Computed values

formula, case, functional, H − H(P-3m1) [meV/atom]
fluorite-type cobalt disilicide, at 4 GPa, SevenNet-l3i5 (machine-learned potential), -300.8